{"formula": "HfNi₂P₂", "sg": "I4/mmm", "xc": "MACE-MPA-0 (machine-learned potential)", "Hill-averaged shear modulus G_H [GPa]": 58.42, "Hill Young's modulus E_H [GPa]": 158.8, "C11 [GPa]": 280.5, "C12 [GPa]": 126.4, "C13 [GPa]": 145.9, "C33 [GPa]": 293.8}
{"formula": "RbNaSe", "sg": "P4/nmm", "xc": "TASK", "electron band mass [m_0]": 0.33}
{"formula": "CsCl-type CaPd", "sg": "Pm-3m", "xc": "TPSS", "electronic density of states near the Fermi level (within about 0.4 eV) [states/eV per atom]": 0.379}
{"formula": "WTa₂Al", "sg": "P4₂/mmc", "xc": "r2SCAN+SOC", "E_form [eV/atom]": -0.13}
{"formula": "GeSn₄C", "sg": "Cm", "xc": "PBEsol", "bulk modulus B_0 [GPa]": 60}
{"formula": "La₄Se₃S", "sg": "Pm-3m", "xc": "LDA", "remark": "doubtful: the k-mesh, or the interpolation on it, may be too coarse", "electronic density of states near the Fermi level (within about 0.2 eV) [states/eV per atom]": 0.453}
{"formula": "Bi3SbO2Se4", "sg": "Cm", "xc": "r2SCAN", "remark": "doubtful: the cell and its end members may not have kept one structure", "mixing energy relative to Bi₂OSe₂ and Sb₂OSe₂ in the Cmc21 structure [meV atom⁻¹]": -17.55}
{"formula": "Cd2Sc2O5", "sg": "R3m", "xc": "PBEsol", "directionally averaged hole effective mass (harmonic mean) [m_0]": 0.858}
{"formula": "NiAg₄", "sg": "I4/m", "xc": "PET-OMat-S (machine-learned potential)", "bulk modulus B_0 [GPa]": 102}
{"formula": "WAlB", "sg": "Cmcm", "xc": "HSE06", "electronic density of states near the Fermi level (within about 0.2 eV) [states/eV per atom]": 0.165}
{"formula": "MgSi", "sg": "Cmcm", "xc": "PBEsol", "electronic density of states near the Fermi level (within about 0.2 eV) [states/eV per atom]": 0.337, "average band velocity magnitude at E_F [10⁵ m/s]": 7.808, "ħω_p (directional average) [eV]": 5.998, "(ρλ)_avg over directions [10⁻¹⁶ Ω m²]": 12.47}
{"formula": "S", "sg": "Cmcm", "case": "at 6 GPa", "xc": "rVV10", "remark": "without LO-TO splitting", "top zone-centre optical mode [cm-1]": 717, "experiment": "S (orthorhombic (rhombic), Fddd) at ambient pressure: highest zone-centre phonon = 477 cm⁻¹ (100 K, Raman-active Ag internal mode, Raman scattering)"}
{"formula": "Ti₂PtNiSi₂", "sg": "Pmn2₁", "xc": "MACE-MPA-0 (machine-learned potential)", "remark": "without LO-TO splitting", "top zone-centre optical mode [cm-1]": 389}
{"formula": "SrAl₄", "sg": "I4/mmm", "xc": "HSE12", "remark": "doubtful", "electronic density of states near the Fermi level (within about 0.2 eV) [states/eV per atom]": 0.377}
{"formula": "SnGe₂O₆", "sg": "Ima2", "xc": "r2SCAN", "directionally averaged hole effective mass (harmonic mean) [m_0]": 4.346}
{"formula": "Ti₃Ru", "sg": "Cmcm", "xc": "PET-MAD-S 1.6 (machine-learned potential)", "cell volume per atom [Å³/atom]": 15.7}
{"formula": "Cu₁₀InSn", "sg": "C2/m", "xc": "vdW-DF3-opt2", "cell volume per atom [Å³/atom]": 13.2}
{"formula": "Zr3TiTa4Si4", "sg": "Amm2", "xc": "PBEsol", "remark": "doubtful: it relaxed to a cell whose proportions differ from the given one's by over 8%", "electronic density of states near the Fermi level (within about 0.4 eV) [states/eV per atom]": 0.534, "ω_max(Γ) of the simulation cell [cm-1]": 373.2, "mixing energy relative to ZrTaSi and TiTaSi in the I4/mmm structure [meV atom⁻¹]": 12.96}
{"formula": "InAl₄P₅", "sg": "R3m", "case": "-0.5% equibiaxial strain in (0001)", "xc": "r2SCAN", "strain energy [meV atom⁻¹]": 0.638, "average in-plane normal stress (+ tensile, − compressive) [GPa]": -0.956}
{"formula": "C15 TiCr₂", "case": "+3% biaxial (001) strain at constant perpendicular cell length", "xc": "r2SCAN", "lowest Γ-point phonon frequency excluding acoustic modes (imaginary reported as negative) [cm-1]": 211.6}
{"formula": "Ti₄ZrN₄", "sg": "I4/m", "case": "keeping the Hf₄ZrN₄ lattice", "xc": "SevenNet-l3i5 (machine-learned potential)", "remark": "without LO-TO splitting", "top zone-centre optical mode [cm-1]": 464}
{"formula": "ilmenite-type ZnTiO₃", "sg": "R-3", "case": "+1.2% equibiaxial strain in (0001)", "xc": "PBEsol", "static dielectric constant ε_0": 28.2, "experiment": "unstrained ZnTiO3 (R-3): static permittivity = 21 (ceramic, at microwave frequency)"}
{"formula": "In₄GaP₃Sb₂", "sg": "R3m", "case": "pressure: 2 GPa", "xc": "r2SCAN", "cell volume per atom [Å³/atom]": 27.3}
{"formula": "GaAl4P5", "sg": "I-4", "case": "+1.6% biaxial strain in the (001) plane, other dimensions held", "xc": "r2SCAN", "calculated minimum direct band gap [eV]": 2.521}